Calculated properties

crystal & theory & remark & log10 of the forward rate constant in s⁻¹ (200 °C, per site at unit coverages) & log10 of the forward rate constant in s⁻¹ (300 °C, per site at unit coverages) & log10 of the forward rate constant in s⁻¹ (400 °C, per site at unit coverages) & log10 of the backward rate constant in s⁻¹ (300 °C, per site at unit coverages) \\
\hline
reaction Al(CH3CH(CH2)CH3)3Cl* + Ti(CH3)Cl2* → Al(CH3CH(CH2)CH3)2Cl* + Ti(CH3CH(CH2)CH3)(CH3)Cl2* on Al-terminated γ-TiAl(110) & harmonic transition-state theory on optB88-vdW//rev-vdW-DF2 & the same calculation in rev-vdW-DF2 missed its lab check on barriers & 2.2 & 3.9 & 5.1 & 1.2 \\